Calculated properties

1. Mo₂WTaGe₄Si₄ (Imm2, No. 44), at 20 GPa: rSCAN calculated band gap 0.00 eV